First-principles data

According to rev-vdW-DF2//r2SCAN+rVV10, the reaction [C2H5O]* + MoCl5 → Cl* + [C2H5O]MoCl4 at a full inhibitor layer of ethanol (bound by EtOH + OH* → C2H5O* + H2O; 3.4 per nm²) on amorphous MoO3 with 4.1 OH per nm² (a model of molybdenum's native oxide) (1.46 nm² cell) (remark: not checked against measurements; one patch of a glass that a learned potential made) has an overall energy change of reaction from isolated reactants to isolated products of -0.20 eV.
According to rev-vdW-DF2, CCHOH/Ir(111) has a nearest surface Ir distance from adsorbate C of 2.00 Å, a C–C bond distance in the adsorbate of 1.42 Å, a d_C–H of the adsorbed species of 1.09 Å, a d_C–O of the adsorbed species of 1.34 Å and a d_O–H of the adsorbed species of 0.99 Å.
According to PBEsol at r2SCAN's lattice, the C-Ge pair (CO–GeSi) in α-quartz O<sub>2</sub>Si [#154] (charge 0, C1 symmetry, local vibrational mode: the only one, an asymmetric Si-C-Ge stretch, in a phonon gap) (remark: its lab check passed, but had no case like this) has a harm. freq. of 1010 cm-1.
At the optB88-vdW//rev-vdW-DF2 level, an adlayer of NbCp on Si-terminated NbSi2(10-12) (2.05 nm² cell) (remark: not checked against measurements; the surface itself rearranges) shows an average formation energy per adsorbed species at 2.0 per square nanometre, referred to solid niobium and the gases CH<sub>4</sub> and H<sub>2</sub> of 3.48 eV, an average formation energy per adsorbed species at 2.4 per square nanometre, referred to solid niobium and the gases CH<sub>4</sub> and H<sub>2</sub> of 3.55 eV, an average formation energy per adsorbed species at 2.9 per square nanometre, referred to solid niobium and the gases CH<sub>4</sub> and H<sub>2</sub> of 3.70 eV, an average formation energy per adsorbed species at 3.4 per square nanometre, referred to solid niobium and the gases CH<sub>4</sub> and H<sub>2</sub> of 3.89 eV and an average formation energy per adsorbed species at 4.9 per square nanometre, referred to solid niobium and the gases CH<sub>4</sub> and H<sub>2</sub> of 4.80 eV.